Formula, Space group, Theory, Formation energy [eV per atom]
SbS2, "C2/m, no. 12", HSE06+D3(BJ), -0.4